Computed values

Q: What does DFT (r2SCAN) give for YMg14Ga in P-6m2, hexagonal?
A: The interband ε2 (3 eV) is 5.3 and the interband ε2 (5 eV) is 1.2.